Task: estimate the r2SCAN+U result for orthorhombic La$_{3}$CeO$_{4}$Cl$_{4}$ in Pmm2, orthorhombic.
Answer: a-axis hole effective mass 14 m0